Crystal, Space group, Method, Remark, TiO–TiSe mixing energy (P-6m2 endmembers as reference) [meV atom⁻¹]
Ti2SeO, "P-62m, #189", WC, doubtful: it includes the strain energy of another functional's geometry, 467.7
Ti6Se5O, P-62m, vdW-DF-cx, doubtful: it includes the strain energy of another functional's geometry, 168.0